Calculated properties

At the one-shot HSE06 on r²SCAN+rVV10 orbitals and geometries level, an unsupported 8-cation-layer (101) slab cleaved from ferroelectric o-HfO$_{2}$ (Pca21) (polar axis along c, 3 H$_{2}$O adsorbed on each surface and 1 H⁺ transferred from the positive to the negative surface per 36 Å² cell) (remark: not checked against measurements; some molecules are loosely bound and turn easily; sensitive to the arrangement of H; the k-mesh can miss a band edge) shows an EA (bulk band edge, positive polar face) of 1.46 eV and an electron affinity E$_{vac}$ − E$_{C}$ (bulk E$_{C}$, surface with negative bound polarization charge) of 0.46 eV. At the r²SCAN level, a Zn atom (bonded to 4 O at 1.94 to 2.02 Å) in InGaZnO$_{4}$ quenched into the amorphous state at 270 K ps⁻¹ (defect-free, melt-quenched sample 6) (remark: such values missed their lab check; a learned potential made the glass; the sign means little, as η is near 1) shows a ⁶⁷Zn NQCC (C_Q) of -18.3 MHz and an asymmetry η$_{Q}$ of the quadrupole coupling tensor of 0.92. At the r²SCAN+rVV10 level, an O atom (in C5H13O2Si; bonded to C and Si; accepting an H bond from O; one of 2 alike) of the adsorbed product of the step O-H* + Si(nPr)(OMe)3 → O-Si(nPr)(OMe)2* + MeOH on non-crystalline SiO$_{2}$ carrying 4.1 OH per nm² of surface (adsorption density 0.69 nm⁻²) (remark: one small patch, and a learned potential made the glass; the surface is metastable, as it has a lower form; the product may have lower forms) shows an internuclear distance of the oxygen-carbon bond of 1.43 angstrom, an internuclear distance of the oxygen-silicon bond of 1.64 angstrom, a H···A distance as acceptor A in O–H···A of 1.78 angstrom and a height above the topmost non-hydrogen atom of the adsorbate-free surface of 1.1 angstrom. According to a mean-field microkinetic model on r²SCAN+rVV10//rev-vdW-DF2 (worse than guessing on published processes), thermal ALD of Mo on Mo(110) from Mo(CH2CHCH2)Cp(CO)2, then N2O (doses: 10 Pa for 2 s then 100 Pa for 10 s, with 5 s purges) (remark: this model missed its lab check; the precursor already loosens a ligand as it lands; the model has no sink for the precursor's carbon, so any that stays limits growth; saturation is unsure, as dense layers rebuild the surface; self-limited growth, with solid MoO2 favoured) has a net Mo loading per cycle at T = 200 °C of 1.0 atoms/nm², a net Mo loading per cycle at T = 300 °C of 1.5 atoms/nm² and a net Mo loading per cycle at T = 400 °C of 1.4 atoms/nm². At the r²SCAN level, the stacking fault (5,2) on (0001) in SiC in P63mc (4H polytype, Zhdanov numbers counted towards the Si face) shows an expansion normal to the fault plane of -0.011 angstrom and a change in electron potential energy across the fault in the direction of the cation face of -0.194 eV. At the r²SCAN+rVV10//rev-vdW-DF2 level, *Ru(C$_{2}$H$_{5}$)F$_{4}$ → *Ru(C$_{2}$H$_{4}$)F$_{4}$ + *H on RuAl(100) (Al-terminated) (remark: this method puts whole depositions too far uphill) shows a ΔE of reaction with adsorbates at infinite separation of 0.04 eV. According to r²SCAN+rVV10//rev-vdW-DF2, the bond scission of adsorbed RuO$_{2}$ that gives RuO* and O* on ruthenium (10$\bar{1}$5) (remark: this method puts whole depositions too far uphill) has a ΔE of reaction with adsorbates at infinite separation of -0.63 eV. According to PBE0-D3(BJ) on r²SCAN+rVV10 geometries, the reaction Si-O + H2O → Si-OH + H-O of one molecule with one Si-O bond in amorphous Hf2Si2O5N2 (at one 1.64 Å bond picked for a low transition state, with the attacked Si bonded to 3 O and 1 N, and the leaving O to 1 Si and 2 Hf at angles of 90° and 138° to the bond) (remark: a learned potential made the glass; the attacked bond doesn't fully break) has a calculated E$_{LUMO}$ − E$_{HOMO}$ at Γ for the TS cell of 4.99 eV and a calculated Γ-point band gap of the product supercell of 5.01 eV. According to HSE06 on r²SCAN geometries, an O atom (neighbours Zn at 1.97 Å (which has 5 O), Zn at 2.00 Å (4 O), In at 2.13 Å (5 O), In at 2.16 Å (6 O); 2.56 Å from the defect) at interstitial H (charge -1; as H on metal; nearest metals In at 2.0 Å, In at 2.1 Å, Zn at 2.4 Å, Zn at 2.6 Å and Zn at 2.7 Å) in amorphous In-Zn oxide (In:Zn = 1:3) (remark: such values missed their lab check; a learned potential made the glass; usually not the lowest form at this charge) has a ¹⁷O quadrupole coupling constant (C_Q) of -0.80 MHz and an asymmetry η$_{Q}$ of the quadrupole coupling tensor of 0.52. According to TASK, ScRh3 in Pm-3m (remark: not checked against measurements) has a ρ₀λ product (constant mean free path approximation) of 7.93 ×10⁻¹⁶ Ω m². According to r²SCAN, a self-supporting film (orientation (001), thickness 0.7 nm) of dinickel silicide in Pnma (12-atomic-layer slab, Ni-terminated on both sides, unrelaxed spacing of 0.64 Å to the subsurface Si layer) has a separation of atomic planes 1 and 2 from the top after relaxation of 0.423 angstrom, a separation of atomic planes 2 and 3 from the top after relaxation of 0.398 angstrom and a separation of atomic planes 3 and 4 from the top after relaxation of 0.811 angstrom. At the LAK on r²SCAN geometries level, an O atom (neighbours Zn at 1.92 Å (which has 4 O), Zn at 1.99 Å (4 O), Zn at 2.11 Å (4 O), In at 2.12 Å (4 O); 2.94 Å from the defect) at an O vacancy (charge +1; the missing O was bonded to 1 In and 3 Zn; nearest metals In at 2.2 Å, Zn at 2.4 Å, Zn at 2.5 Å, Zn at 2.6 Å and Zn at 3.3 Å) in indium zinc oxide (amorphous, 1 In per 2 Zn) (remark: a learned potential made the glass; the structure isn't a minimum in HSE06; it may ionize in a larger cell; this form is never the stable one in HSE06) shows a s-orbital spin population in the atom's PAW sphere of 0.007 electrons and a p-electron spin moment of the atom within its PAW sphere of 0.080 electrons. At the ωB97X-D3(BJ) level, gaseous Ti(NMe2)(OH)⁺ (doublet, cation of: (dimethylamido)(hydroxo)titanium) shows a Ti–N interatomic distance of 1.817 angstrom, a Ti–O interatomic distance of 1.761 angstrom and a N–Ti–O angle of 125 deg. According to LC-ωPBE-D3(BJ)/SMD//B3LYP-D4, the aqueous cleavage of the Sn-O bond of Sn(CH3)(OH)2-OSn(OH)2CH3 (a cluster model of a tin-oxo resist) by H2SO4 (3 further explicit waters, etchant at 1 mol/L, its parts already together, a path on which the metal first binds the new group) (remark: this method missed its lab check; includes the metal's uptake of water; the metal may hold too few waters; forms with a further bridge, which can be much lower, were left out) has a G(reactant complex) − G(separated reactants) at 25 °C of -54.9 kJ/mol, a free energy of the Sn–O bond-forming transition state TS1 relative to the isolated reactants at 25 °C of -43.1 kJ/mol, a G(intermediate) − G(separated reactants) at 25 °C (bond intact, new non-aqua ligand on the metal) of -81.9 kJ/mol, a ΔG‡(TS2) with respect to the separated reactants for Sn–O bond scission at 25 °C of -54.1 kJ/mol and a G$_{rel}$ of the product complex (25 °C, reference: infinitely separated reactants) of -58.6 kJ/mol. According to r²SCAN, nickel monosilicide in Pnma (MnP prototype, b < a < c setting, isotropic in-plane tensile strain in (010), perpendicular direction free to relax) (remark: not checked against measurements; the functionals may not fail in the same way; not well converged with the k-mesh, so an early peak may not be real) has a theoretical biaxial strength at the first true-stress peak of 3.09 GPa, a biaxial engineering strain at peak stress of 2.5 % and an ideal biaxial strength normalised to the biaxial modulus (σ$_{max}$/M) of 0.021. At the transition-state theory on optB88-vdW//r²SCAN+rVV10 level, the reaction Mo(CO)6 → MoC6O6(NH2)* (in which the surface's Si-N bond parts, with what it took from the surface in brackets) at a full inhibitor layer of trichloro(propyl)silane (bound by Si(nPr)Cl3 + H* → SiC3H7Cl2* + HCl; 2.6 per nm²), less one molecule per cell, on NH$_{2}$/NH-terminated amorphous Si$_{3}$N$_{4}$ (4.3 NH$_{2}$/nm², 4.3 NH/nm²) (supercell area 1.16 nm², p$_{gas}$ = 10 Pa) (remark: not checked against measurements; from a constrained structure, not a true saddle; its edge-sharing tetrahedra may be unusually reactive; one patch of a glass that a learned potential made; the slab has a lower form; with estimated vibrations) shows a log10 of the surface reaction rate constant relative to the adsorbed state, k in s⁻¹, T = 250 °C of -8.1. According to PBEsol + Landauer transport, Cl at the Σ11 (113)[1-10] symmetric tilt grain boundary in fcc Cu (substituting for Cu, 1.18 solute atoms per nm²) (remark: the same calculation in r2SCAN missed its lab check on pure metals' clean boundaries; may not be converged) has an increase in resistance-area product over the clean boundary of 0.17 fΩ m², a specific resistance of 0.235 fΩ m², a R̄ of 21.1 % and a Landauer conductance per unit area of 0.8974 ×10¹⁵ S/m². At the PBEsol ΔSCF on r²SCAN+rVV10 geometries level, an Al atom (bonded to 3 C, and to Si and Ti of the surface) of intact adsorbed AlEt3 on TiSi$_{2}$(001) (Strukturbericht C54, clean surface) (adsorption density 0.64 nm⁻²) (remark: not checked against measurements; the thin slab distorts; the surface is metastable, as it has a lower form) shows a core-level Al 2p3/2 binding-energy shift (relative to Al bonded to 3 C in gaseous AlEt3, after adding the adsorbate-free surface's work function) of -2.68 eV. At the ωB97M-V//ωB97X-D3(BJ) level, the C$_{2}$H$_{4}$⁺ + Co⁻ ion-pair channel in gas-phase electron–Co(C$_{2}$H$_{4}$) collisions (remark: not checked against measurements; unsure, as CCSD(T) disagrees; a ground state's spin is unsure; spin-contaminated) shows a reaction threshold energy from thermochemistry at 0 K of 10.04 eV. At the r²SCAN+rVV10//rev-vdW-DF2 level, the surface reaction BHOC(CF$_{3}$)(CHC(CF$_{3}$)(O))(ads) → hfac(ads) + BH(ads) on Ir(211) (hfac: hexafluoroacetylacetonate) (remark: the same calculation in rev-vdW-DF2 missed its lab check) shows an energy barrier for the surface reaction from the adsorbed initial state of 0.95 eV. At the DD-r²SCAN level, $\mathrm{Cu_{Si}}$ in sinoite (disilicon dinitride oxide) (lowest-energy configuration for each charge state) (remark: the supercell may bias an open shell's anisotropy; not checked against measurements) shows a strain derivative of the defect formation energy, dE_f/dε, for biaxial tension in the (001) plane, q = -2, E$_{F}$ at the VBM of -244 meV/% and a strain derivative of the defect formation energy under uniaxial tension along [100], charge state -2, Fermi level at the VBM of -124 meV/%. According to r²SCAN-D4//ωB97X-D3(BJ), the gas-phase protolysis Rh(CH2CHCH2)(CO)2 + HCOOH → Rh(HCOO)(CO)2 + CH3CHCH2 (remark: the same calculation in ωB97M-V missed its lab check on transition metals' reaction enthalpies) has a H(products) − H(reactants) at 298 K of -5.9 kJ/mol. At the RPBE//rev-vdW-DF2 level, the reaction Al(CH3)3* → Al(CH3)2* + CH3* on Al-terminated θ-CuAl2(001) precovered with 1.6 dmap per nm² (1.83 nm² cell, dmap: 1-dimethylamino-2-propoxide) (remark: the layer rearranges into a higher form than its reference, and a lower one may exist; the clean surface's cell may differ in width; the top lies below the separated reactants or products) shows a ΔE$_{TS}$ relative to the clean surface (gas-phase reference for both) of 0.15 eV. At the r²SCAN level, a self-supporting film (orientation (100), thickness 0.52 nm) of niobium arsenide in I4$_{1}$md (3 monolayers) (remark: this method missed its lab check on elements' work functions; magnetic here, unlike the bulk, perhaps spuriously) shows an electron work function of 4.57 eV. At the r²SCAN-D4//ωB97X-D3(BJ) level, the gas-phase dissociation MoO2EtCl → Mo(O)EtCl + O (remark: not checked against measurements; a ground state's spin is unsure) shows a bond dissociation energy D_0 of 6.83 eV. At the ωB97M-V//ωB97X-D3(BJ) level, a gas-phase intermediate on the protolysis route from NbCl$_{5}$ + N$_{2}$H$_{4}$ to Nb(NH$_{2}$NH)Cl$_{4}$ + HCl (total spin 0, its only reacting bonds being the reactant-side H-N and the product-side Nb-N) (remark: not checked against measurements) shows a ΔH_298 with respect to the isolated reactants of -26.5 kJ/mol. According to CCSD(T)//ωB97X-D3(BJ), the splitting of a free FeBr$_{2}$(CO) molecule into neutral FeBr(CO) and Br fragments (remark: not checked against measurements) has a bond dissociation energy D_0 of 3.00 eV. According to ωB97M-V//ωB97X-D3(BJ), the gas-phase abstraction Pt(MeCp)(CH3)3 + NH2 → Pt(MeCp)(CH2)(CH3)2 + NH3 has a quantum tunnelling correction factor at 100 °C from the Eckart model for the highest transition state of 6.2, a quantum tunnelling correction factor at 200 °C from the Eckart model for the highest transition state of 3.2, a quantum tunnelling correction factor at 300 °C from the Eckart model for the highest transition state of 2.2 and a quantum tunnelling correction factor at 400 °C from the Eckart model for the highest transition state of 1.8. According to GGA-PBEsol, the Ir_4 cluster on the clean wurtzite ZnO(10$\bar{1}$0) surface (unreacted with the surface) (remark: the same calculation in r2SCAN+rVV10 missed its lab check; rests on an intact structure that is metastable against reacting with the surface; the flat form isn't level) has an energy of the heaped or upright form less the flat-lying form of 0.14 eV. At the r²SCAN+rVV10 level, Mo(CO)6/rutile SnO2(110), hydroxylated (terminal OH: 4.7 nm⁻², bridging OH: 4.7 nm⁻²) (coverage 0.78 per nm², intact) shows a sum of the net atomic Bader charges over the adsorbate of -0.01 e and a change in vacuum level on adsorption of 0.04 eV. At the LDA level, hexagonal wurtzite Al$_{0.75}$Sc$_{0.25}$N with 2.08% anion-site As doping (zero stress, single Al$_{36}$Sc$_{12}$N$_{47}$As SQS, monodomain state) (remark: not checked against measurements) shows a stiffness coefficient C11 of 319 GPa, a stiffness coefficient C12 of 154 GPa, a stiffness coefficient C13 of 130 GPa, a stiffness coefficient C33 of 235 GPa and a stiffness coefficient C44 of 99 GPa. According to DD-PBE0 on r²SCAN+rVV10 geometries, rutile TiO2 with 2 Ga for Ti and 1 O vacancy in 24 formula units (lowest arrangement found, stress-free, space group Amm2) (remark: not checked against measurements) has a calculated E$_{gap}$ of 3.14 eV.